{"compound": "Al(ads) on W(110)", "method": "r2SCAN+rVV10//rev-vdW-DF2", "remark": "the same calculation in rev-vdW-DF2 missed its lab check", "ΔE_f (reference: Al(s)) [eV]": -0.64}